formula & symmetry & case & method & remark & defect formation enthalpy ΔH$_f$ [eV] \\
\hline
CsRb$_2$YI$_6$ & No. 146 & neutral Cs$_\text{Rb}$ center (site 2 of 2), pure-element reservoirs, 30-atom supercell & MACE-MPA-0 (machine-learned potential) & - & -0.17 \\
PbC$_4$O$_4$ & No. 141 & neutral O$_\text{i}$ center, pure-element reservoirs, 36-atom supercell & PBEsol & - & 2.71 \\
YPt5As & P4/mmm & neutral Pt vacancy (10-fold site), 28-atom cell, from the pure elements & PET-OMAD-S (machine-learned potential) & - & 1.25 \\
Ta$_4$WC$_2$N$_3$ & No. 156 & neutral C$_\text{i}$ center, pure-element reservoirs, 40-atom supercell & r2SCAN+SOC & doubtful: it includes the strain energy of another functional's geometry & 5.45 \\
ordered LaSe$_{0.5}$S$_{0.5}$Te$_2$ & - & neutral V$_\text{Se}$ center in a sheet, pure-element reservoirs, 32-atom supercell & PBEsol & doubtful & 3.74 \\
SrPtAl$_6$ & No. 123 & neutral H$_\text{i}$ center, pure-element reservoirs, 32-atom supercell & PBEsol & - & 0.46 \\
RhPt$_2$Zn$_4$ & No. 139 & neutral Pt$_\text{i}$ center, pure-element reservoirs, 28-atom supercell & r2SCAN-L & doubtful: it includes the strain energy of another functional's geometry & -0.62 \\
Ta$_8$Al & No. 139 & neutral V$_\text{Ta}$ center (next to 1 Al and 13 Ta), Al-rich limit, 27-atom supercell & PET-OMAD-S (machine-learned potential) & - & 2.94 \\